First-principles data

compound & symmetry & functional & result \\
\hline
Hg$_{2}$Mg$_{3}$S$_{2}$Te$_{3}$ & Imm2 & BEEF-vdW & calculated direct gap E$_{g}$,dir 0.338 eV \\
Ta2Nb2AsN3 & Pmm2 & r2SCAN & unit-cell parameter a 2.984 Å; lattice parameter b 3.032 Å; lattice constant c 10.97 Å; crystal density 11.12 g/cc; ⟨d$_{NN}$⟩ 2.300 Å; distance from nitrogen to the closest atom in its first coordination shell 2.268 Å \\
Ba$_{2}$MgIn$_{3}$ & Cm & PBEsol & V/N 31.6 Å3/atom \\
FeCu$_{2}$Ga$_{4}$ & I4/mmm & r2SCAN & calculated band gap 0.00 eV \\